r²SCAN run on La₆RuRh₂Pd (space group #146) finished: wavelength (dip in reflectance) = 470 nm, reflectance (dip in reflectance) = 49 %
r²SCAN run on La₃Ir₂Ga₄ (space group #12) finished: wavelength (dip in reflectance) = 480 nm, reflectance (dip in reflectance) = 44 %
r²SCAN run on Ba2Rh2Zn (space group Immm) finished: wavelength (dip in reflectance) = 520 nm, reflectance (dip in reflectance) = 44 %
r²SCAN run on La₃ZnAl₂ (space group #164) finished: wavelength (dip in reflectance) = 620 nm, reflectance (dip in reflectance) = 56 %